Simulation summary

Crystal & Space group & System & Theory & Result \\
\hline
MnNi6 & C2/m, monoclinic & keeping the MnFe6 lattice & PBEsol+DMFT & largest long-lived d-shell local moment in the paramagnetic state 2.715 μ_B; maximum equal-time d-shell moment 3.106 μ_B \\
ZnAl2Se2S2 & P-4, tetragonal & - & HSE06 & calculated band gap 3.60 eV \\